Computed values

With r²SCAN, we obtain for Sr2La2O5 (space group Cmce, #64) a calculated lowest direct bandgap of 3.92 eV.